First-principles data

Ga3AlP4 [I-42m], Cd on Ga's site / the study of a defect (r2SCAN, against HSE06's band edges) / defect formation energy at mid-gap under the most favorable growth conditions: 0.43 eV / mid-gap defect formation energy minimised over sites and allowed chemical potentials: 0.43 eV